Calculated properties

r2SCAN + spin-orbit coupling gives p-type carriers in SrCa2Te3 [P-3m1] a Seebeck coefficient at 600 K (doping 1e+21 per cm³) of 46 μV/K.

HSE06 + spin-orbit coupling gives holes in ZnS [P3m1] a Seebeck coefficient at 600 K (doping 1e+18 per cm³) of 661 μV/K, a Seebeck coefficient at 600 K (doping 1e+19 per cm³) of 463 μV/K, a Seebeck coefficient at 600 K (doping 1e+20 per cm³) of 273 μV/K and a Seebeck coefficient at 600 K (doping 1e+21 per cm³) of 111 μV/K.

r2SCAN + spin-orbit coupling predicts that electrons in PbSb2Te4 [R-3m] (remark: The undoped crystal's own electrons and holes change the coefficient by 10 μV/K or more up to 10¹⁸ per cm³ at 300 K, up to 10¹⁹ at 600 K and up to 10²⁰ at 900 K, and the second set's often at heavier doping and lower temperature too. Those values, of which some even have their sign reversed, hang on the gap, and on giving electrons and holes the same relaxation time. r2SCAN can close a real gap. HSE06 gives these bands a gap of 0.12 eV) has a Seebeck coefficient at 600 K (doping 1e+18 per cm³) of -16 μV/K.

HSE06 + spin-orbit coupling gives holes in ZnO [P63mc] a Seebeck coefficient at 600 K (doping 1e+18 per cm³) of 746 μV/K, a Seebeck coefficient at 600 K (doping 1e+19 per cm³) of 548 μV/K, a Seebeck coefficient at 600 K (doping 1e+20 per cm³) of 351 μV/K and a Seebeck coefficient at 600 K (doping 1e+21 per cm³) of 170 μV/K.

HSE06 + spin-orbit coupling gives electron carriers in Sc3PbB [Pm-3m] a Seebeck coefficient at 600 K (doping 1e+18 per cm³) of 24 μV/K, a Seebeck coefficient at 600 K (doping 1e+19 per cm³) of 23 μV/K and a Seebeck coefficient at 600 K (doping 1e+20 per cm³) of 15 μV/K.

DFT-HSE06 predicts that electrons in Bi7Ta3O18 [C2/m] has a Seebeck coefficient at 600 K (doping 1e+18 per cm³) of -626 μV/K, a Seebeck coefficient at 600 K (doping 1e+19 per cm³) of -429 μV/K, a Seebeck coefficient at 600 K (doping 1e+20 per cm³) of -240 μV/K and a Seebeck coefficient at 600 K (doping 1e+21 per cm³) of -87 μV/K.

HSE06 + spin-orbit coupling gives electron carriers in CdPd3O4 [Pm-3n] a Seebeck coefficient at 600 K (doping 1e+18 per cm³) of -139 μV/K, a Seebeck coefficient at 600 K (doping 1e+19 per cm³) of -249 μV/K and a Seebeck coefficient at 600 K (doping 1e+20 per cm³) of -126 μV/K.

HSE06 + spin-orbit coupling predicts that electrons in Pb5Zr4TiO15 [Cm] has a Seebeck coefficient at 600 K (doping 1e+18 per cm³) of -574 μV/K, a Seebeck coefficient at 600 K (doping 1e+19 per cm³) of -376 μV/K, a Seebeck coefficient at 600 K (doping 1e+20 per cm³) of -187 μV/K and a Seebeck coefficient at 600 K (doping 1e+21 per cm³) of -57 μV/K.

HSE06 + spin-orbit coupling gives p-type carriers in Ba2BiScO6 [Fm-3m] a Seebeck coefficient at 600 K (doping 1e+18 per cm³) of 814 μV/K, a Seebeck coefficient at 600 K (doping 1e+19 per cm³) of 615 μV/K, a Seebeck coefficient at 600 K (doping 1e+20 per cm³) of 417 μV/K and a Seebeck coefficient at 600 K (doping 1e+21 per cm³) of 223 μV/K.

HSE06 + spin-orbit coupling predicts that p-type carriers in Zr2NiAs2 [P63/mmc] has a Seebeck coefficient at 600 K (doping 1e+21 per cm³) of -5 μV/K.

r2SCAN + spin-orbit coupling gives electrons in Sb8Te9 [R-3m] (remark: The undoped crystal's own electrons and holes change the coefficient by 10 μV/K or more up to 10¹⁹ per cm³ at 300 K, up to 10²⁰ at 600 K and up to 10²⁰ at 900 K, and the second set's often at heavier doping and lower temperature too. Those values, of which some even have their sign reversed, hang on the overlap, and on giving electrons and holes the same relaxation time. r2SCAN can close a real gap. HSE06 gives these bands no gap) a Seebeck coefficient at 600 K (doping 1e+19 per cm³) of 6 μV/K.

r2SCAN + spin-orbit coupling predicts that electron carriers in Bi4GeTe6S [P-3m1] (remark: The undoped crystal's own electrons and holes change the coefficient by 10 μV/K or more up to 10¹⁹ per cm³ at 300 K, up to 10¹⁹ at 600 K and up to 10²⁰ at 900 K, and the second set's often at heavier doping and lower temperature too. Those values hang on the gap, and on giving electrons and holes the same relaxation time. r2SCAN can close a real gap. HSE06 gives these bands a gap of 0.06 eV) has a Seebeck coefficient at 600 K (doping 1e+18 per cm³) of -18 μV/K.

r2SCAN + spin-orbit coupling predicts that electron carriers in YAgO2 [P63/mmc] has a Seebeck coefficient at 600 K (doping 1e+21 per cm³) of -50 μV/K.

r2SCAN + spin-orbit coupling gives p-type carriers in Bi3InSn2Se8 [C2/m] (remark: The undoped crystal's own electrons and holes change the coefficient by 10 μV/K or more up to 10²⁰ per cm³ at 300 K, up to 10²⁰ at 600 K and up to 10²¹ at 900 K, and the second set's often at heavier doping and lower temperature too. Those values, of which some even have their sign reversed, hang on the gap, and on giving electrons and holes the same relaxation time. r2SCAN usually makes a gap too narrow. HSE06 gives these bands a gap of 0.08 eV) a Seebeck coefficient at 600 K (doping 1e+18 per cm³) of -54 μV/K and a Seebeck coefficient at 600 K (doping 1e+19 per cm³) of -42 μV/K.

HSE06 + spin-orbit coupling gives electron carriers in orthorhombic BIBO a Seebeck coefficient at 600 K (doping 1e+18 per cm³) of -675 μV/K, a Seebeck coefficient at 600 K (doping 1e+19 per cm³) of -476 μV/K, a Seebeck coefficient at 600 K (doping 1e+20 per cm³) of -280 μV/K and a Seebeck coefficient at 600 K (doping 1e+21 per cm³) of -105 μV/K.

HSE06 + spin-orbit coupling predicts that holes in Sr2ZnWO6 [I4/m] has a Seebeck coefficient at 600 K (doping 1e+18 per cm³) of 787 μV/K, a Seebeck coefficient at 600 K (doping 1e+19 per cm³) of 588 μV/K, a Seebeck coefficient at 600 K (doping 1e+20 per cm³) of 392 μV/K and a Seebeck coefficient at 600 K (doping 1e+21 per cm³) of 204 μV/K.

r2SCAN + spin-orbit coupling gives electrons in Bi4SnTe7 [P-3m1] (remark: The undoped crystal's own electrons and holes change the coefficient by 10 μV/K or more up to 10¹⁹ per cm³ at 300 K, up to 10²⁰ at 600 K and up to 10²⁰ at 900 K, and the second set's often at heavier doping and lower temperature too. Those values, of which some even have their sign reversed, hang on the gap, and on giving electrons and holes the same relaxation time. r2SCAN usually makes a gap too narrow. HSE06 gives these bands a gap of 0.06 eV) a Seebeck coefficient at 600 K (doping 1e+18 per cm³) of 9 μV/K and a Seebeck coefficient at 600 K (doping 1e+19 per cm³) of -12 μV/K.

HSE06 + spin-orbit coupling predicts that p-type carriers in Ca2Ni3O8 [C2/m] has a Seebeck coefficient at 600 K (doping 1e+18 per cm³) of 759 μV/K, a Seebeck coefficient at 600 K (doping 1e+19 per cm³) of 561 μV/K, a Seebeck coefficient at 600 K (doping 1e+20 per cm³) of 363 μV/K and a Seebeck coefficient at 600 K (doping 1e+21 per cm³) of 173 μV/K.

r2SCAN + spin-orbit coupling gives p-type carriers in YWC2 [Pnma] (remark: The undoped crystal's own electrons and holes change the coefficient by 10 μV/K or more up to 10²¹ per cm³ at 300 K, up to 10²¹ at 600 K and up to 10²¹ at 900 K, and the second set's often at heavier doping and lower temperature too. Those values, of which some even have their sign reversed, hang on the overlap, and on giving electrons and holes the same relaxation time. r2SCAN can close a real gap. HSE06 gives these bands no gap) a Seebeck coefficient at 600 K (doping 1e+18 per cm³) of -1 μV/K, a Seebeck coefficient at 600 K (doping 1e+19 per cm³) of -1 μV/K, a Seebeck coefficient at 600 K (doping 1e+20 per cm³) of -1 μV/K and a Seebeck coefficient at 600 K (doping 1e+21 per cm³) of -2 μV/K.

r2SCAN + spin-orbit coupling gives p-type carriers in BiSbTe2S [R3m] (remark: The undoped crystal's own electrons and holes change the coefficient by 10 μV/K or more up to 10¹⁸ per cm³ at 300 K, up to 10¹⁹ at 600 K and up to 10²⁰ at 900 K, and the second set's often at heavier doping and lower temperature too. Those values hang on the gap, and on giving electrons and holes the same relaxation time. r2SCAN usually makes a gap too narrow. HSE06 gives these bands a gap of 0.05 eV) a Seebeck coefficient at 600 K (doping 1e+18 per cm³) of 16 μV/K.

HSE06 + spin-orbit coupling predicts that electron carriers in pyrochlore Pt2In2O7 has a Seebeck coefficient at 600 K (doping 1e+21 per cm³) of -127 μV/K.

HSE06 + spin-orbit coupling predicts that electron carriers in Ba2Sr2Bi2S [I4/mmm] has a Seebeck coefficient at 600 K (doping 1e+18 per cm³) of -433 μV/K, a Seebeck coefficient at 600 K (doping 1e+19 per cm³) of -249 μV/K and a Seebeck coefficient at 600 K (doping 1e+20 per cm³) of -106 μV/K.

HSE06 + spin-orbit coupling gives electron carriers in ordered MgTe0.5S0.5 [I-42d] a Seebeck coefficient at 600 K (doping 1e+18 per cm³) of -414 μV/K, a Seebeck coefficient at 600 K (doping 1e+19 per cm³) of -232 μV/K and a Seebeck coefficient at 600 K (doping 1e+20 per cm³) of -133 μV/K.

HSE06 + spin-orbit coupling gives p-type carriers in Cs2PbO3 [Cmcm] a Seebeck coefficient at 600 K (doping 1e+21 per cm³) of 120 μV/K.